{"formula": "N_O in low-density a-InGaZnO₄ (5.24 g/cm³)", "case": "on O site, pre-defect bond distances to Ga/Zn/In = 1.82/1.90/2.11 Å", "xc": "HSE06", "remark": "a learned potential made the glass; not checked against measurements, and a related check on crystals missed; a single hole may be bound too weakly; one site in one model", "(+/0) donor level below the conduction band [eV]": 1.56, "(+/0) donor level above the valence band [eV]": 1.10}
{"formula": "Sr2Cu2O5", "sg": "Pbam", "case": "r2SCAN structure, axes c < a < b", "xc": "LAK + Boltzmann transport with a constant mean free path", "remark": "not checked against measurements; it has a gap, or nearly one, in some functional, so may be no metal", "Δρ_⊥/ρ_0 (orbital, averaged over three axes, Bλ = 100 T·nm) [%]": 1.5, "Δρ_⊥/ρ_0 (orbital, averaged over three axes, Bλ = 1000 T·nm) [%]": 65, "longitudinal orbital MR (three-axis average, field × mean free path = 100 T nm) [%]": 0.41, "longitudinal orbital MR (three-axis average, field × mean free path = 1000 T nm) [%]": 8.9}
{"formula": "(1̄11) facet of monoclinic HfO₂ hydroxylated to 2.3 terminal and 2.3 bridging OH sites per nm²", "case": "gain peak (mostly the antisymmetric deformation of CH3 bonded to N; the higher in wavenumber of 2 such) in the infrared difference spectrum (after less before, reacting groups only, field normal to the surface, 20 cm-1 line width) of the step O-H* + SiMe2(NMe2)2 → O-SiMe2(NMe2)* + HNMe2, simulation cell of 1.3 nm²", "xc": "r2SCAN+rVV10", "remark": "not checked against measurements; the product may have lower forms", "IR intensity gained per cell (single-line equivalent at equal height) [km/mol]": 7.3}
{"formula": "originally adsorbate-free amorphous Al₂O₃ following an uptake of 0.9 HF per nm²", "case": "cell area 1.11 nm²", "xc": "RPBE//r2SCAN+rVV10", "remark": "a rebuilt layer, which a real surface needn't reach; one patch of a glass that a learned potential made", "ΔE_vac vs. the unmodified surface (referenced to the potential deep in the slab) [eV]": 0.24}
{"formula": "gas-phase ion-pair formation e⁻ + HfF3(NMe2) → HfF2(NMe2)⁺ + F⁻ + e⁻", "xc": "B2GP-PLYP-D3(BJ)//ωB97X-D3(BJ)", "remark": "not checked against measurements", "thermochemical onset at 0 K [eV]": 10.32}
{"formula": "a-SiO₂ (4.1 OH/nm²)", "case": "reaction [CH3O3S]* + Ru(tmm)(CO)3 → [CH3O3S]Ru(tmm)(CO)2* + CO (Ru(tmm)(CO)3 = tricarbonyl(trimethylenemethane)ruthenium) at a full inhibitor layer of methanesulfonic acid (bound by MeSO3H + OH* → CH3SO3* + H2O; 3.4 per nm²), less one molecule per cell,, supercell area of 1.45 nm²", "xc": "HSE06-D3(BJ)//r2SCAN+rVV10", "remark": "not checked against measurements; one patch of a glass that a learned potential made; the slab has a lower form", "reaction energy to the adsorbed products, relative to the separated reactants [eV]": 0.77, "overall reaction energy, separated reactants to separated products [eV]": 1.08}
{"formula": "interface model of monoclinic HfO₂(001) on a-SiO₂", "case": "O atom (bonded to 1 H at 0.96 Å, 1 Si at 1.83 Å and 1 Hf at 2.19 Å; bonded to the added H; 0.7 Å into the amorphous SiO2 from the interface) at interstitial H (charge +1; 1.5 Å into the amorphous SiO2 from the interface) in a stack", "xc": "HSE06 ΔSCF", "remark": "atoms' shifts narrowly missed their lab check; one small model of the interface", "XPS binding-energy shift of O 1s from the same atom's defect-free value [eV]": 2.51}
{"formula": "sinoite (Si₂N₂O)", "case": "vacancy on the silicon sublattice (V_{Si}), defect charge of 0", "xc": "r2SCAN", "remark": "the vacancy's electrons may be shared out unevenly", "avg. Bader charge (2 Si sites, 3.6 Å from defect center) [e]": 3.12, "q_Bader(N) for one atom 3.7 Å from the defect center [e]": -2.30, "q_Bader(Si) for one atom 3.8 Å from the defect center [e]": 3.09, "q_Bader(N) for one atom 3.8 Å from the defect center [e]": -2.31, "q_Bader(N) for one atom 4.3 Å from the defect center [e]": -2.31, "q_Bader(N) for one atom 4.6 Å from the defect center [e]": -2.31}
{"formula": "polar orthorhombic (Pca21) Hf₀.₂₅Zr₀.₇₅O₂ with Sr on 3.12% of the cation sites and compensating vacancies on 1.56% of the O sites", "case": "fully relaxed, one Zr₂₄Hf₇SrO₆₃ special quasirandom structure (SQS), single-domain, x_1 along the long axis and x_3 along P, with P referenced to fluorite", "xc": "r2SCAN+rVV10", "remark": "not checked against measurements", "d33 [pm/V]": -2.6, "d31 [pm/V]": -1.9, "d32 [pm/V]": -3.5, "d15 [pm/V]": -2.9, "d24 [pm/V]": 7.3, "clamped-film piezoelectric coefficient d33,f along c [pm/V]": -4.31}
{"formula": "YF₃(010) surface", "case": "reaction Y* + 3 F* + 2 Hacac(g) → Y vacancy + YF(acac)2(g) + 2 HF(g) at a top Y atom (originally bonded to 8 F), cell area 1.66 nm²", "xc": "HSE06-D3(BJ)//r2SCAN+rVV10", "remark": "r2SCAN+rVV10 missed its lab check on which materials etch", "overall reaction energy per removed atom [eV]": 4.70}
{"formula": "non-crystalline Si₃N₄ with 4.3 surface NH₂ and 4.3 surface NH per square nanometer", "case": "benzoic acid adsorbed, supercell area of 1.16 nm²", "xc": "r2SCAN+rVV10", "remark": "one patch of a glass that a learned potential made; the slab has a lower form", "change in the surface-normal dipole moment per cell on adsorption, positive if its positive end is on the vacuum side [e Å]": -0.19, "vibrational zero-point term in the adsorption energy [eV]": 0.00, "ΔS_ads (harmonic, 250 °C, 1 bar) [J/(mol K)]": -195}
{"formula": "amorphous In-Ga-Zn-O (In:Ga:Zn = 1:3:2)", "case": "O atom (of a hydroxyl; neighbours Ga at 1.86 Å (which has 4 O), In at 2.13 Å (5 O); H at 0.973 Å; 0.97 Å from the defect) at interstitial H (charge +1; as a hydroxyl; nearest metals Ga at 2.3 Å, Zn at 2.7 Å, In at 2.7 Å, Ga at 2.9 Å and In at 2.9 Å)", "xc": "r2SCAN with half a core hole", "remark": "such values missed their lab check; a learned potential made the glass", "E_onset(with defect) − E_onset(without defect) for the same atom's O K-edge absorption [eV]": 2.50, "change in oxygen K-edge X-ray absorption centroid energy from that of the same atom without the defect [eV]": 1.73}